Computed values

compound & space group & experiment & method & remark & result \\
\hline
moissanite-6H (SiC) & - & Debye temperature 1200 K (6H, 300 K); SiC (cubic, F-43m): zone-centre LO phonon 972 cm⁻¹ & r2SCAN & - & upper limit of the phonon spectrum 978 cm⁻¹; highest LO phonon frequency at Γ 978 cm⁻¹; average phonon frequency ⟨ω⟩ 602 cm⁻¹; Debye temperature from the mean phonon frequency 1156 K; largest gap in the phonon spectrum 113 cm⁻¹; zero-point energy (ZPE) 112.0 meV per atom \\
EuCuTeO6 & P-31c & - & r2SCAN & - & upper limit of the phonon spectrum 702 cm⁻¹; average phonon frequency ⟨ω⟩ 366 cm⁻¹; Debye temperature from the mean phonon frequency 701 K; largest gap in the phonon spectrum 40 cm⁻¹; zero-point energy (ZPE) 68.0 meV per atom; specific heat capacity at constant volume c$_{V}$ (T = 298 K) 0.386 J/g·K \\
AlSbO4 & Cmmm & - & r2SCAN & - & upper limit of the phonon spectrum 846 cm⁻¹; highest LO phonon frequency at Γ 842 cm⁻¹; average phonon frequency ⟨ω⟩ 450 cm⁻¹; Debye temperature from the mean phonon frequency 864 K; largest gap in the phonon spectrum 0 cm⁻¹; zero-point energy (ZPE) 83.7 meV per atom \\
CuMnTeO6 & P42nm & - & r2SCAN+U & may be too low, without LO-TO splitting & upper limit of the phonon spectrum 709 cm⁻¹ \\
wurtzite InAs & P6$_{3}$mc & - & r2SCAN+rVV10 & may be too low, without LO-TO splitting & upper limit of the phonon spectrum 230 cm⁻¹ \\
YbAuIn & P$\bar{6}$2m & - & r2SCAN & - & upper limit of the phonon spectrum 157 cm⁻¹; average phonon frequency ⟨ω⟩ 87 cm⁻¹; Debye temperature from the mean phonon frequency 168 K; largest gap in the phonon spectrum 0 cm⁻¹; zero-point energy (ZPE) 16.3 meV per atom; specific heat capacity at constant volume c$_{V}$ (T = 298 K) 0.152 J/g·K \\
ErAl$_{3}$C$_{3}$ & P6$_{3}$/mmc & - & r2SCAN & has imaginary modes; may be too low, without LO-TO splitting & upper limit of the phonon spectrum 859 cm⁻¹ \\
Mg$_{2}$FeNbO$_{6}$ & R3 & - & r2SCAN+U & - & upper limit of the phonon spectrum 795 cm⁻¹; highest LO phonon frequency at Γ 789 cm⁻¹; average phonon frequency ⟨ω⟩ 381 cm⁻¹; Debye temperature from the mean phonon frequency 731 K; largest gap in the phonon spectrum 61 cm⁻¹; zero-point energy (ZPE) 70.8 meV per atom \\
CaCuSb & P6$_{3}$/mmc & - & r2SCAN & may be too low, without LO-TO splitting & upper limit of the phonon spectrum 224 cm⁻¹ \\
MnB$_{2}$S$_{4}$O$_{16}$ & P2$_{1}$/c & - & r2SCAN+U & - & upper limit of the phonon spectrum 1408 cm⁻¹; highest LO phonon frequency at Γ 1406 cm⁻¹; average phonon frequency ⟨ω⟩ 580 cm⁻¹; Debye temperature from the mean phonon frequency 1112 K; largest gap in the phonon spectrum 120 cm⁻¹; zero-point energy (ZPE) 107.8 meV per atom \\
TiAu$_{4}$ & I4/m & - & r2SCAN & - & upper limit of the phonon spectrum 221 cm⁻¹; average phonon frequency ⟨ω⟩ 115 cm⁻¹; Debye temperature from the mean phonon frequency 220 K; largest gap in the phonon spectrum 36 cm⁻¹; zero-point energy (ZPE) 21.4 meV per atom; specific heat capacity at constant volume c$_{V}$ (T = 298 K) 0.145 J/g·K \\
BaAs & P$\bar{6}$2m & - & r2SCAN+rVV10 & - & upper limit of the phonon spectrum 248 cm⁻¹; average phonon frequency ⟨ω⟩ 105 cm⁻¹; Debye temperature from the mean phonon frequency 202 K; largest gap in the phonon spectrum 38 cm⁻¹; zero-point energy (ZPE) 19.6 meV per atom; specific heat capacity at constant volume c$_{V}$ (T = 298 K) 0.229 J/g·K \\
CaFeF$_{5}$ & P2$_{1}$/c & - & r2SCAN+U & - & upper limit of the phonon spectrum 656 cm⁻¹; highest LO phonon frequency at Γ 656 cm⁻¹; average phonon frequency ⟨ω⟩ 270 cm⁻¹; Debye temperature from the mean phonon frequency 519 K; largest gap in the phonon spectrum 0 cm⁻¹; zero-point energy (ZPE) 50.3 meV per atom \\
Ti8ON7 & Fm-3m & - & r2SCAN & - & upper limit of the phonon spectrum 683 cm⁻¹; average phonon frequency ⟨ω⟩ 392 cm⁻¹; Debye temperature from the mean phonon frequency 752 K; largest gap in the phonon spectrum 87 cm⁻¹; zero-point energy (ZPE) 72.9 meV per atom; specific heat capacity at constant volume c$_{V}$ (T = 298 K) 0.592 J/g·K \\
NaDyS2 & R-3m & - & r2SCAN & - & upper limit of the phonon spectrum 312 cm⁻¹; highest LO phonon frequency at Γ 312 cm⁻¹; average phonon frequency ⟨ω⟩ 179 cm⁻¹; Debye temperature from the mean phonon frequency 343 K; largest gap in the phonon spectrum 0 cm⁻¹; zero-point energy (ZPE) 33.3 meV per atom \\
Ba5P4 & Cmce & - & r2SCAN+rVV10 & - & upper limit of the phonon spectrum 366 cm⁻¹ \\